Calculated properties

With DFT (r2SCAN), we obtain for the intermetallic SrMg2PtIn (100) surface (I4mm, no. 107) (13.1 Å film) a work function of 3.30 eV. With hybrid DFT (HSE06), we obtain for the intermetallic CoAl12 (001) surface (Im-3, no. 204) (11.1 Å film) a work function of 4.04 eV. With DFT (PBEsol), we obtain for the (001) surface of FeZn2 (Cmcm) (10.5 Å film) a work function of 4.74 eV. With PBEsol+SOC, we obtain for a (010) film of PtNi2 (about 11 Å thick, with Fe for the outermost Ni) a work function of 5.19 eV. With DFT (r2SCAN), we obtain for the intermetallic Pd8AuZn2 (001) surface (C2/m, no. 12) (17.8 Å film) a work function of 4.65 eV. With optPBE-vdW, we obtain for the (010) facet of yttrium nickel silicide Y3Ni2Si2 (Immm, no. 71) (4.1 Å film) a work function of 3.46 eV. Calculations on the intermetallic FeCo3 (11-20) surface (R-3m, no. 166) (7.4 Å film) with DFT (PBEsol) yield a work function of 4.35 eV. With hybrid DFT (HSE06), we obtain for a (10-11) film of HfB2 (about 15 Å thick, with Zr for the outermost Hf) a work function of 4.09 eV. Calculations on the intermetallic Pd8AgZn2 (001) surface (Immm, no. 71) (11.9 Å film) with HSEsol yield a work function of 5.04 eV. Calculations on the (10-10) surface of Ti6GeSi2 (P-62m) (17.8 Å film) with SG4 yield a work function of 3.88 eV. Calculations on the (11-20) facet of cerium palladium antimonide CePdSb (P6_3/mmc, no. 194) (6.8 Å film) with DFT (PBEsol) yield a work function of 3.63 eV. With hybrid DFT (HSE06), we obtain for the (010) facet of yttrium chromium carbide Y2Cr2C3 (C2/m, no. 12) (8.4 Å film) a work function of 3.47 eV. Calculations on the intermetallic TaRh3 (10-10) surface (P6_3/mmc, no. 194) (9.5 Å film) with hybrid DFT (HSE06) yield a work function of 4.41 eV. Calculations on the intermetallic Ir3Co (11-20) surface (P-6m2, no. 187) (6.7 Å film) with hybrid DFT (HSE06) (remark: doubtful) yield a work function of 4.64 eV. With hybrid DFT (HSE06), we obtain for the intermetallic Sc6Ru5Co (001) surface (Immm, no. 71) (13.4 Å film) a work function of 4.10 eV. With DFT (PBEsol), we obtain for the (100) facet of barium iron rhodium phosphide BaFeRhP2 (I-4m2, no. 119) (3.8 Å film) a work function of 4.42 eV. With DFT (PBEsol), we obtain for the intermetallic Ti8Nb (001) surface (I4/mmm, no. 139) (6.0 Å film) a work function of 4.06 eV. With DFT (PBEsol), we obtain for a (100) film of CaNiCN (about 9 Å thick (on the ordered crystal's own axes), with Pb for the outermost Ca) a work function of 3.84 eV. With DFT (PBEsol), we obtain for the (110) surface of Ag4TeSe5 (I4/m) (18.5 Å film) a work function of 4.82 eV. Calculations on the (001) surface of Ir2Rh (I41/amd) (22.9 Å film) with DFT (r2SCAN) yield a work function of 5.35 eV. Calculations on the intermetallic Ir5Rh (110) surface (Amm2, no. 38) (6.9 Å film) with DFT (r2SCAN) yield a work function of 5.17 eV. Calculations on a sheet of tantalum molybdenum sulfide TaMo4S10 (Cm, no. 8) (2 layers) with r²SCAN+D3(BJ) yield a work function of 5.97 eV. With rev-vdW-DF2, we obtain for the intermetallic Pd5Ag2 (001) surface (C2/c, no. 15) (10.7 Å film) a work function of 4.96 eV. Calculations on the intermetallic SrMg2Au (110) surface (Cmcm, no. 63) (8.2 Å film) with hybrid DFT (HSE06) yield a work function of 3.47 eV.